Computed values

When an O atom (neighbours Ga at 1.85 Å (which has 4 O), Ga at 1.89 Å (4 O), Zn at 2.03 Å (4 O); 2.53 Å from the defect) at an O vacancy (charge +2; the missing O was bonded to 1 In, 1 Ga and 1 Zn; nearest metals Zn at 2.4 Å, In at 2.5 Å, Ga at 2.7 Å, Zn at 3.0 Å and In at 3.2 Å) in low-density a-InGaZnO4 model with ρ = 5.53 g·cm⁻³ (broadened by 1 eV, energy scale aligned to the experimental peak of ZnO) is calculated with r2SCAN with half a core hole (remark: such values missed their lab check; a learned potential made the glass), the onset of the O K-edge absorption (where the cross-section reaches 0.25 Mb) is 532.90 eV, the centroid of the O K-edge absorption (over 528 to 548 eV) is 538.70 eV and the peak energy of the O K-edge absorption (the only peak) is 535.7 eV. When an O atom (neighbours Ga at 2.02 Å (which has 5 O), In at 2.11 Å (4 O), In at 2.14 Å (5 O); 2.54 Å from the defect) at an O vacancy (charge 0; the missing O was bonded to 2 In and 2 Ga; nearest metals Ga at 1.6 Å, In at 2.0 Å, In at 2.2 Å, Ga at 2.2 Å and Zn at 3.5 Å) in In-Ga-Zn oxide (amorphous, 2:3:1 metal atomic ratio) (broadened by 1 eV, energy scale aligned to the experimental peak of ZnO) is calculated with LAK with a full core hole on r2SCAN geometries (remark: such values missed their lab check; a learned potential made the glass), the onset of the O K-edge absorption (where the cross-section reaches 0.25 Mb) is 530.89 eV, the centroid of the O K-edge absorption (over 528 to 548 eV) is 538.26 eV, the peak energy of the O K-edge absorption (1st of 3 peaks) is 533.7 eV, the peak energy of the O K-edge absorption (2nd of 3 peaks) is 539.7 eV and the peak energy of the O K-edge absorption (3rd of 3 peaks) is 545.7 eV.